Simulation summary

r2SCAN+rVV10 run on InSb2Te in C2/m finished: states at the Fermi level per eV per atom of its element (In 5s) = 0.15, states at the Fermi level per eV per atom of its element (In 5p) = 0.18, states at the Fermi level per eV per atom of its element (Sb 5s) = 0.047, states at the Fermi level per eV per atom of its element (Sb 5p) = 0.25, states at the Fermi level per eV per atom of its element (Te 5s) = 0.017, states at the Fermi level per eV per atom of its element (Te 5p) = 0.45
DFT (r2SCAN) run on monoclinic intermetallic Ba3PtGa2 in C2/c finished: states at the Fermi level per eV per atom of its element (Ba 5d) = 0.46, states at the Fermi level per eV per atom of its element (Pt 5d) = 0.16, states at the Fermi level per eV per atom of its element (Ga 4s) = 0.016, states at the Fermi level per eV per atom of its element (Ga 4p) = 0.40
DFT (r2SCAN) run on Sc5Sn3S in P63/mcm finished: states at the Fermi level per eV per atom of its element (Sc 3d) = 0.86, states at the Fermi level per eV per atom of its element (Sn 5s) = 0.005, states at the Fermi level per eV per atom of its element (Sn 5p) = 0.055, states at the Fermi level per eV per atom of its element (S 3p) = 0.038
DFT (r2SCAN) run on IrTeSe2 in P1 finished: states at the Fermi level per eV per atom of its element (Ir 5d) = 0.023, states at the Fermi level per eV per atom of its element (Te 5s) = 0.001, states at the Fermi level per eV per atom of its element (Te 5p) = 0.030, states at the Fermi level per eV per atom of its element (Se 4p) = 0.030
DFT (r2SCAN) run on monoclinic intermetallic Mn2Pt3Ga in C2/m finished: states at the Fermi level per eV per atom of its element (Mn 3d) = 0.22, states at the Fermi level per eV per atom of its element (Pt 5d) = 0.13, states at the Fermi level per eV per atom of its element (Ga 4s) = 0.043, states at the Fermi level per eV per atom of its element (Ga 4p) = 0.25
DFT (r2SCAN) run on tetragonal intermetallic TiCr3Pd12 in P4/mmm finished: states at the Fermi level per eV per atom of its element (Ti 3d) = 0.70, states at the Fermi level per eV per atom of its element (Cr 3d) = 1.50, states at the Fermi level per eV per atom of its element (Pd 4d) = 0.85
DFT (r2SCAN) run on tetragonal intermetallic NbRh5Zn2 in I4/mmm finished: states at the Fermi level per eV per atom of its element (Nb 4d) = 0.54, states at the Fermi level per eV per atom of its element (Rh 4d) = 0.61, states at the Fermi level per eV per atom of its element (Zn 3d) = 0.017
DFT (r2SCAN) run on Y3Ag2Sn4 in C2/m finished: states at the Fermi level per eV per atom of its element (Y 4d) = 0.45, states at the Fermi level per eV per atom of its element (Ag 4d) = 0.040, states at the Fermi level per eV per atom of its element (Sn 5s) = 0.015, states at the Fermi level per eV per atom of its element (Sn 5p) = 0.19
r2SCAN+rVV10 run on Nb3WSe8 in Cm finished: states at the Fermi level per eV per atom of its element (Nb 4d) = 0.34, states at the Fermi level per eV per atom of its element (W 5d) = 0.38, states at the Fermi level per eV per atom of its element (Se 4p) = 0.047
DFT (r2SCAN) run on orthorhombic intermetallic MgGaAl in Pnma finished: states at the Fermi level per eV per atom of its element (Ga 4s) = 0.062, states at the Fermi level per eV per atom of its element (Ga 4p) = 0.36, states at the Fermi level per eV per atom of its element (Al 3p) = 0.20
DFT (r2SCAN) run on orthorhombic CuZrTiS4 (copper zirconium titanium sulfide) in Imma finished: states at the Fermi level per eV per atom of its element (Cu 3d) = 0.075, states at the Fermi level per eV per atom of its element (Zr 4d) = 0.68, states at the Fermi level per eV per atom of its element (Ti 3d) = 1.78, states at the Fermi level per eV per atom of its element (S 3p) = 0.094
DFT (r2SCAN) run on hexagonal Sc2Mn3Si (scandium manganese silicide) in P6_3/mmc finished: states at the Fermi level per eV per atom of its element (Sc 3d) = 0.76, states at the Fermi level per eV per atom of its element (Mn 3d) = 0.61, states at the Fermi level per eV per atom of its element (Si 3p) = 0.13